Simulation summary

transition-state theory on PBEsol with r2SCAN+rVV10's prefactor run on individual nickel atom adsorbed on the (100) surface of copper under an equibiaxial compressive strain of 1.5% (remark: not checked against measurements) finished: adatom hop rate per path along the easy diffusion direction at 25 °C = 0.065 s⁻¹, adatom hop rate per path along the easy diffusion direction at 100 °C = 38 s⁻¹, adatom hop rate per path along the easy diffusion direction at 250 °C = 53000 s⁻¹, adatom hop rate per path along the easy diffusion direction at 400 °C = 3e+06 s⁻¹